DFT results

We ran hybrid DFT (HSE06) on C14H4N2O8Pb2 (space group C2/c, monoclinic) and found that its computed minimum vertical gap between the valence and conduction bands is 3.35 eV, its computed electronic band gap E_g with SOC included is 3.19 eV and its computed minimum direct band gap with spin-orbit coupling is 3.32 eV.
We ran DFT (r2SCAN) on Ga4Rh3Sr2Zn (space group P-4m2, tetragonal) and found that its L* value is 79, its colour parameter a* is 4, its CIELAB b* is -2 and its CIE 1976 a,b chroma is 5.
When AgF11Ir2 (space group I4/mcm, tetragonal) is calculated with r²SCAN shifted to the HSE06 gap, the index of refraction at 589 nm for light polarized perpendicular to the c-axis is 0.01 and the n (E ∥ c, λ = 589 nm) is 2.17.
We ran hybrid DFT (HSE06) on Li3N3U (space group Pm-3m, cubic) and found that its computed bandgap is 1.0 eV.
When Ca3In12Sn (space group P4/mmm, tetragonal) is calculated with DFT (r2SCAN), the atomic volume is 26 Å³ per atom.
We ran DFT (r2SCAN) on CoNbTi (space group Cmcm, orthorhombic) and found that its shear modulus μ is 74.2 GPa, its modulus of elasticity is 194 GPa, its Poisson's ratio σ is 0.30, its calculated density is 7.26 g/cc, its bulk modulus B is 164 GPa and its universal anisotropic index is 0.37.
We ran r²SCAN+U on CrO6PaTa (space group C2/c, monoclinic) and found that its valence-band effective DOS at 300 K is 3.9e+20 per cm³, its energy separation to the next valence band of the same spin is 0.01 eV and its magnitude of the VBM offset between spin channels is 1.63 eV.
We ran DFT (r2SCAN) on Co5Ir4 (space group I4/mmm, tetragonal) and found that its net magnetic moment μ is 1.1 μB per atom.